First-principles data

MnGaSi (manganese gallium silicide) (I4/mmm, no. 139) was studied in hybrid DFT (HSE06), where its calculated electronic band gap equals 0.00 eV.